| compound | symmetry | theory | bulk modulus B [GPa] |
|---|---|---|---|
| BaSr3O4 | Cmmm, no. 65 | r2SCAN | 88 |
| V4W4Cr | I4/mmm, no. 139 | r2SCAN | 257 |